We ran hybrid DFT (HSE06) on HfTiSi in Ima2 and found that its min. optical phonon freq. at Γ (imag. as negative) is 114.4 cm^-1. When ZnHfN2 in I-42d (+1.6% equibiaxial strain in (001)) is calculated with r2SCAN+D3(BJ), the min. optical phonon freq. at Γ (imag. as negative) is 141.3 cm^-1, the average high-frequency dielectric constant is 6.249, the static refractive index n(0) averaged over directions is 2.500 and the birefringence (n_e − n_o) is 0.023.